Computed values

With r2SCAN-D4/SMD//B3LYP-D4, we obtain for aqueous-phase Si–C bond cleavage by H2O in a Si(OSiH₃)₃-CH₃ cluster model of low-k organosilicate glass (microsolvated by 3 additional waters, in pure water, associative channel) (remark: this method missed its lab check) an effective activation Gibbs energy at 25 °C (maximum rise above the lowest preceding minimum, reactants included) of 185.2 kJ/mol and a per-bond log10 TST rate (rate in s⁻¹) in water alone at T = 25 °C of -19.7.
Calculations on the oxidation of the Si–Si bond in the silicon cluster model Si(OH)₃-SiH₃ by HO₂⁻ in aqueous solution (reactants plus 4 explicit H2O, etchant conc. 1 M, multistep oxidative route) with LC-ωPBE-D3(BJ)/SMD//B3LYP-D4 (remark: this method missed its lab check) yield an effective activation Gibbs energy at 25 °C (maximum rise above the lowest preceding minimum, reactants included) of 69.8 kJ/mol and a common logarithm of the transition-state theory (TST) rate per bond per second in 1 molar etchant at 25 °C of 0.6.
With r2SCAN-D4/SMD//B3LYP-D4, we obtain for Si–C bond cleavage in the SiC or SiCO cluster model Si(CH₂SiH₃)₂F-CH₂SiH₃ by HF in aqueous solution (explicit solvation by 3 further H2O, 1 mol dm⁻³ etchant, by an associative mechanism) (remark: this method missed its lab check) an effective activation Gibbs energy at 25 °C (maximum rise above the lowest preceding minimum, reactants included) of 150.9 kJ/mol and a common logarithm of the transition-state theory (TST) rate per bond per second in 1 molar etchant at 25 °C of -13.6.
With r2SCAN-D4/SMD//B3LYP-D4, we obtain for the Zr-N bond-breaking reaction in wet etching of an oxidized zirconium nitride surface (modeled as the cluster ZrF₃-NHZr(OH)₃) by aqueous HCl (reactants plus 3 explicit H2O, preformed etchant complex conc. 1 M, incoming group attaches to the metal first) (remark: this method missed its lab check; the metal has fewer neighbors than in many solids, so may react far more easily than its film; the metal may hold too few waters; ωB97M-V's barriers on metals are below measured ones; forms with a further bridge, which can be much lower, were left out) an effective activation Gibbs energy at 25 °C (maximum rise above the lowest preceding minimum, reactants included) of 59.6 kJ/mol and a log10 k (Eyring, per bond, k in s⁻¹, 25 °C, 1 M preassociated etchant) of 2.3.
With DLPNO-CCSD(T)/CBS//B3LYP-D4 plus ωB97M-V/SMD solvation, we obtain for the aqueous cleavage of the Si-C bond of Si(CH3)2(OH)-CH3 (a cluster model of a low-k organosilicate) by HF2⁻ (3 further explicit waters, etchant at 1 mol/L, an alternative to the lowest path found, dissociative path) (remark: this method missed its lab check; rough, as a constrained structure stands in for a saddle) an effective activation Gibbs energy at 25 °C (maximum rise above the lowest preceding minimum, reactants included) of 189.5 kJ/mol.
Calculations on the aqueous cleavage of the Si-C bond of Si(OH)3-C2H5 (a cluster model of a low-k film, as made or after a plasma) by HF (3 further explicit waters, etchant at 1 mol/L, an alternative to the lowest path found, dissociative path) with PBE0-D3(BJ)/SMD//B3LYP-D4 (remark: this method missed its lab check; a structure keeps a stray imaginary mode) yield an effective activation Gibbs energy at 25 °C (maximum rise above the lowest preceding minimum, reactants included) of 164.2 kJ/mol.
With LC-ωPBE-D3(BJ)/SMD//B3LYP-D4, we obtain for aqueous-phase silicon–nitrogen bond cleavage by H₃PO₄ in hydrogen-rich nitride or polysilazane modeled as the SiH₂(NH₂)–NHSiH₃ cluster (3 additional explicit H₂O, etchant at 1 mol L⁻¹, alternative pathway (associative) rather than the lowest found) (remark: this method missed its lab check; ωB97M-V's Si-N barriers are far below those from measured etch rates) an effective activation Gibbs energy at 25 °C (maximum rise above the lowest preceding minimum, reactants included) of 27.5 kJ/mol.
Calculations on H₃PO₄-assisted hydrolysis of the Si–O bond in the SiO₂ cluster model Si(OH)₃-OSiH₃ in aqueous solution (3 additional explicit H₂O, etchant at 1 mol L⁻¹, alternative pathway (associative) rather than the lowest found) with LC-ωPBE-D3(BJ)/SMD//B3LYP-D4 (remark: this method missed its lab check) yield an effective activation Gibbs energy at 25 °C (maximum rise above the lowest preceding minimum, reactants included) of 83.2 kJ/mol.